Calculations on an atomically thin sheet of NbSe$_{2}$ (-2.4% biaxial strain in its plane) with GGA-PBEsol yield a mean nearest-neighbour distance of 2.572 Å, a thickness between the outermost atoms of 3.405 Å, a shortest Nb–neighbor distance in the first coordination shell of 2.572 Å and a largest Nb–ligand distance in the first coordination shell of 2.572 Å.